Calculated properties

- orthorhombic SrMgSn (space group Pnma), (010) surface plane, 7.3 Å film: DFT-HSE06 ionization energy 3.64 eV
- tetragonal Tl₂MnSnTe₄ (space group I4̄2m), thallium-site magnesium, 1 in 8: r2SCANh (remark: not the ground state) calculated widest gap near the Fermi level 0.702 eV, calculated gap between filled and empty levels 0.702 eV, net spin moment of the cell 19 μB, largest spin moment on one atom 4.588 μB
- FeCl4 (space group Cmmm), neutral Cl vacancy (2-fold site), 40-atom cell, Fe-rich: SevenNet-l3i5 (machine-learned potential) (remark: doubtful: it includes the strain energy of another functional's geometry) formation energy -0.18 eV
- La3In4Ge (space group I4/mcm): optB88-vdW density of states within about 0.4 eV of the Fermi level 0.667 states/eV per atom
- hexagonal Hf₃AlN₂ (space group P6₃/mmc), neutral aluminum-on-hafnium antisite (6-fold site), 48-atom cell: DFT-HSE06 density of states within about 0.4 eV of the Fermi level 0.280 states/eV per atom
- MgZnGa4O8 (space group R3m), neutral O vacancy (next to 4 Ga), 28-atom cell: DFT-HSE06 mean outward shift of the defect site's first shell of neighbours -0.024 Å, largest shift of a host atom 0.175 Å
- HgRhF6 (space group R-3), Sb substituting for Hg, 1 in 4: AM05 (remark: doubtful: it includes the strain energy of another functional's geometry) substitution energy -2.41 eV
- tetragonal YHfSb (space group P4/nmm): DFT-HSE06 calculated band gap 0.00 eV